| Compound | Space group | System | Theory | Remark | Result |
|---|---|---|---|---|---|
| Ag₂GaBS₄ | I4̄, tetragonal | electron trapped by its own lattice distortion | r²SCAN | no self-trapped carrier was found | self-trapping energy EST 0.00 eV |
| aluminum fluoride | P4/nmm, tetragonal | small hole polaron | r²SCAN | - | self-trapping energy EST 1.93 eV; height of the level above the top of the valence band 4.48 eV; lattice distortion energy 2.55 eV; hopping barrier 1.06 eV |
| 1T-zirconium disulfide | - | electron trapped by its own lattice distortion | r²SCAN+rVV10 | no self-trapped carrier was found | self-trapping energy EST 0.00 eV |
| AgCd₂GaS₄ | Pmn2₁, orthorhombic | electron trapped by its own lattice distortion | r²SCAN | no self-trapped carrier was found | self-trapping energy EST 0.00 eV |
| MgTi₂O₂(PO₄)₂ | P2₁/c, monoclinic | small hole polaron | r²SCAN | - | self-trapping energy EST 0.94 eV; height of the level above the top of the valence band 2.41 eV; lattice distortion energy 1.47 eV; hopping barrier 0.49 eV |
| C₆H₇N₃O₃ | P2₁2₁2₁, orthorhombic | electron trapped by its own lattice distortion | r²SCAN+rVV10 | - | self-trapping energy EST 1.36 eV; level position below the CBM 2.75 eV; lattice distortion energy 1.39 eV; hopping barrier 0.68 eV |
| MgCdSe₂ | R3m, rhombohedral | small hole polaron | r²SCAN+rVV10 | no self-trapped carrier was found | self-trapping energy EST 0.00 eV |
| Ag₂SnSeS₂ | Cmc2₁, orthorhombic | small hole polaron | r²SCAN+rVV10 | no self-trapped carrier was found | self-trapping energy EST 0.00 eV |
| Zn2As2O7 | C2/c | self-trapped electron | r²SCAN | - | self-trapping energy EST 0.11 eV; level position below the CBM 2.25 eV; lattice distortion energy 2.14 eV |
| monoclinic lithium boron nitride | - | electron trapped by its own lattice distortion | r²SCAN | the carrier may be free | self-trapping energy EST 0.42 eV; level position below the CBM 1.99 eV; lattice distortion energy 1.57 eV |
| cubic gallium phosphide | - | small hole polaron | r²SCAN | no self-trapped carrier was found | self-trapping energy EST 0.00 eV |
| AgZn₂InS₄ | I4̄2m, tetragonal | small hole polaron | r²SCAN | no self-trapped carrier was found | self-trapping energy EST 0.00 eV |
| Sr₃SiO | Pnma, orthorhombic | small hole polaron | r²SCAN+rVV10 | no self-trapped carrier was found | self-trapping energy EST 0.00 eV |
| BaSr₃O₄ | Cmmm, orthorhombic | electron trapped by its own lattice distortion | r²SCAN | no self-trapped carrier was found | self-trapping energy EST 0.00 eV |
| beta-NaFeO2-type cadmium germanium nitride | - | small hole polaron | r²SCAN | no self-trapped carrier was found | self-trapping energy EST 0.00 eV |
| CaZrV2O8 | I-4m2 | self-trapped hole | r²SCAN | - | self-trapping energy EST 0.35 eV; height of the level above the top of the valence band 0.93 eV; lattice distortion energy 0.58 eV; hopping barrier 0.13 eV |
| Hf₂N₂S | P3̄m1, trigonal | small hole polaron | r²SCAN | no self-trapped carrier was found | self-trapping energy EST 0.00 eV |
| CdZn₄Se₅ | R3m, rhombohedral | small hole polaron | r²SCAN | no self-trapped carrier was found | self-trapping energy EST 0.00 eV |
| K₂ZnSb(SH)S₃ | P1̄, triclinic | electron trapped by its own lattice distortion | r²SCAN | - | self-trapping energy EST 0.64 eV; level position below the CBM 1.73 eV; lattice distortion energy 1.09 eV |
| Cu₂InGaO₄ | P3̄m1, trigonal | electron trapped by its own lattice distortion | r²SCAN | no self-trapped carrier was found | self-trapping energy EST 0.00 eV |
| Y₃ScO₆ | Ia3̄, cubic | small hole polaron | r²SCAN | - | self-trapping energy EST 0.50 eV; height of the level above the top of the valence band 1.46 eV; lattice distortion energy 0.96 eV |
| tin(IV) sulfite | P2₁/c, monoclinic | electron trapped by its own lattice distortion | r²SCAN | - | self-trapping energy EST 0.78 eV; level position below the CBM 2.21 eV; lattice distortion energy 1.43 eV; hopping barrier 0.56 eV |
| Ba4Nb2O9 | P63/m | self-trapped electron | r²SCAN | - | self-trapping energy EST 0.71 eV; level position below the CBM 1.81 eV; lattice distortion energy 1.10 eV |
| NdBi₂O₄I | P4/mmm, tetragonal | electron trapped by its own lattice distortion | r²SCAN | no self-trapped carrier was found | self-trapping energy EST 0.00 eV |
| Cu2Al2Se3S | C2 | self-trapped electron | r²SCAN | no self-trapped carrier was found | self-trapping energy EST 0.00 eV |
| lithium indium diselenide | Pna2₁, orthorhombic | electron trapped by its own lattice distortion | r²SCAN+rVV10 | no self-trapped carrier was found | self-trapping energy EST 0.00 eV |
| PtGeSe | Pca2₁, orthorhombic | electron trapped by its own lattice distortion | r²SCAN | no self-trapped carrier was found | self-trapping energy EST 0.00 eV |
| potassium μ-oxo-bis(pentachlororuthenate(IV)) | I4/mmm, tetragonal | electron trapped by its own lattice distortion | r²SCAN+rVV10 | - | self-trapping energy EST 0.37 eV; level position below the CBM 0.79 eV; lattice distortion energy 0.42 eV |
| Ca₂Hf₇O₁₆ | R3̄, rhombohedral | small hole polaron | r²SCAN | - | self-trapping energy EST 0.66 eV; height of the level above the top of the valence band 1.90 eV; lattice distortion energy 1.24 eV; hopping barrier 0.40 eV |
| CsAs₂Se₃ | Pnma, orthorhombic | electron trapped by its own lattice distortion | r²SCAN+rVV10 | no self-trapped carrier was found | self-trapping energy EST 0.00 eV |
| BaCuScS3 | Cmcm | self-trapped hole | r²SCAN | no self-trapped carrier was found | self-trapping energy EST 0.00 eV |
| dithorium oxide phosphate | Cmce, orthorhombic | small hole polaron | r²SCAN | - | self-trapping energy EST 1.14 eV; height of the level above the top of the valence band 2.75 eV; lattice distortion energy 1.61 eV; hopping barrier 0.58 eV |